La12NiBi6Se5 (space group C2/m)
functional: r²SCAN
ΔH$_{f}$: -1.57 eV/atom

Y$_{8}$Rh$_{3}$Pd$_{21}$ (space group P4/mmm, #123)
functional: r²SCAN
ΔH$_{f}$: -0.81 eV/atom